First-principles data

| crystal | symmetry | case | functional | migration barrier for O by vacancies [eV] |
|---|---|---|---|---|
| CaCeO6U | P3m1 | ion: O, by: vacancy, directions: 1 | PBEsol (on a learned potential's structures, which DFT didn't relax again where its forces were small, with any size correction from that potential's own relaxations) | 0.71 |